NbPt6In (P4/mmm), Ta substituting for Nb, 1 in 4
functional: r²SCAN+SOC
DOS within ~0.4 eV of E_F: 0.324 states/eV per atom

V6Cr5Al (C2/m), Mn substituting for V (next to 1 Al, 7 Cr and 6 V), 1 in 12
functional: r²SCAN-L
DOS within ~0.4 eV of E_F: 0.857 states/eV per atom

Nb10Si7 (P-31m), neutral Nb vacancy (site 2 of 3), 34-atom cell
functional: r²SCAN-L
remark: doubtful: the average over energy may be far from the value at the Fermi level itself, and can even change the other way
DOS within ~0.4 eV of E_F: 0.513 states/eV per atom

NaPt3O4 (Pm-3n), Mn substituting for Pt, 1 in 12
functional: DFT-r2SCAN
DOS within ~0.4 eV of E_F: 0.162 states/eV per atom
spin polarization P close to the Fermi level: 25.25 %
net spin magnetisation per cell: 3.557 μ_B
max. atomic spin moment m_s: 3.279 μ_B

ZrTa3Ir4Si4 (Pm), substitutional molybdenum on the tantalum site (next to 6 Ir, 5 Si and 4 Ta), 1 out of 6
functional: DFT-HSE06
DOS within ~0.4 eV of E_F: 0.246 states/eV per atom

B20 nickel monosilicide, substitutional cobalt on the silicon site, 1 out of 16
functional: DFT (LDA)
DOS within ~0.4 eV of E_F: 0.367 states/eV per atom

BaGaSbF (P4/nmm)
functional: rev-vdW-DF2
DOS within ~0.4 eV of E_F: 0.180 states/eV per atom

theta-Al2Cu (I4/mcm), Mg substituting for Cu, 12.5% Mg
functional: DFT-r2SCAN
remark: doubtful: the k-mesh, or the interpolation on it, may be too coarse
DOS within ~0.4 eV of E_F: 0.316 states/eV per atom

YRh2PtB (P2/m), La substituting for Y, 1 in 6
functional: HISS
DOS within ~0.4 eV of E_F: 0.059 states/eV per atom

alpha-NbPd3, substitutional chromium on the palladium site (site 2 of 2), 1 out of 27
functional: rMS-RPBEl
DOS within ~0.4 eV of E_F: 0.512 states/eV per atom
spin polarization P close to the Fermi level: -5.81 %
net spin magnetisation per cell: 4.066 μ_B
max. atomic spin moment m_s: 3.406 μ_B

Au6Ag2Zn3 (C2/m), substitutional mercury on the silver site, 1 out of 6
functional: DFT-HSE06
DOS within ~0.4 eV of E_F: 0.213 states/eV per atom

Ir5Co9 (P3m1), Ni substituting for Ir (site 5 of 5), 20% Ni
functional: AM05
DOS within ~0.4 eV of E_F: 1.209 states/eV per atom
spin polarization P close to the Fermi level: -18.18 %
net spin magnetisation per cell: 15.78 μ_B
max. atomic spin moment m_s: 1.687 μ_B